Simulation summary

Calculations on orthorhombic Ti2GeO6 (space group C222, orthorhombic) ([100] axis strained uniaxially by -1.2%) with CHGNet 0.3.0 (machine-learned potential) yield an energy relative to the unstrained cell of 0.308 meV/atom and a uniaxial stress, positive in tension of -0.430 GPa.
With MEAM (force field), we obtain for rock-salt titanium mononitride (space group Fm-3m, cubic) ([001] axis strained uniaxially by +2%) an energy relative to the unstrained cell of 6.788 meV/atom and a uniaxial stress, positive in tension of 11.10 GPa.
Calculations on hexagonal boron nitride (space group P-6m2, hexagonal) ((0001)-plane biaxial strain: -1.6%) with GFN1-xTB (tight binding) yield an energy relative to the unstrained cell of 16.68 meV/atom and a mean in-plane stress, positive in tension of -18.75 GPa.
With PET-OMat-S (machine-learned potential), we obtain for rhombohedral Zr6TiN7 (space group R-3m, rhombohedral) ((0001)-plane biaxial strain: +1.5%) an energy relative to the unstrained cell of 6.428 meV/atom and a mean in-plane stress, positive in tension of 5.753 GPa.